Simulation summary

| crystal | space group | method | formation energy [eV/atom] |
|---|---|---|---|
| SrPdSb | P-6m2 | rev-vdW-DF2 | -0.9 |